Simulation summary

RaPb2TeSe2 (P-3m1)
functional: DD-r2SCANH with spin-orbit coupling
difference between the lowest direct and fundamental band gaps (E_dir − Eg) in DD-r2SCANH: 0.00 eV

monoclinic Li₃Mg₂Be₂Al₃S₁₀ (#4)
functional: DD-r2SCANH
difference between the lowest direct and fundamental band gaps (E_dir − Eg) in DD-r2SCANH: 0.06 eV

monoclinic Bi₃InS₆ (#11)
functional: DD-r2SCANH with spin-orbit coupling
difference between the lowest direct and fundamental band gaps (E_dir − Eg) in DD-r2SCANH: 0.08 eV

orthorhombic V₂W₃O₁₄ (#59)
functional: DD-r2SCANH with spin-orbit coupling
difference between the lowest direct and fundamental band gaps (E_dir − Eg) in DD-r2SCANH: 0.27 eV

orthorhombic ZnSiN₂ (#29)
functional: DD-r2SCANH with spin-orbit coupling
difference between the lowest direct and fundamental band gaps (E_dir − Eg) in DD-r2SCANH: 0.33 eV

trigonal Mg₂P₇Br (#162)
functional: DD-r2SCANH with spin-orbit coupling
difference between the lowest direct and fundamental band gaps (E_dir − Eg) in DD-r2SCANH: 0.00 eV

rhombohedral LiSbO₃ (#148)
functional: DD-r2SCANH with spin-orbit coupling
difference between the lowest direct and fundamental band gaps (E_dir − Eg) in DD-r2SCANH: 0.19 eV

tetragonal PdZnAl₄As₄ (#82)
functional: DD-r2SCANH with spin-orbit coupling
difference between the lowest direct and fundamental band gaps (E_dir − Eg) in DD-r2SCANH: 0.00 eV

orthorhombic Si₆Se (#63)
functional: DD-r2SCANH with spin-orbit coupling
difference between the lowest direct and fundamental band gaps (E_dir − Eg) in DD-r2SCANH: 0.00 eV

tetragonal Ba₄Bi₂Se (#122)
functional: DD-r2SCANH with spin-orbit coupling
difference between the lowest direct and fundamental band gaps (E_dir − Eg) in DD-r2SCANH: 0.00 eV

KSmTe2 (R-3m)
functional: DD-r2SCANH
remark: 4f levels left out
difference between the lowest direct and fundamental band gaps (E_dir − Eg) in DD-r2SCANH: 0.91 eV

tetragonal BeMoO₄ (#82)
functional: DD-r2SCANH with spin-orbit coupling
difference between the lowest direct and fundamental band gaps (E_dir − Eg) in DD-r2SCANH: 0.18 eV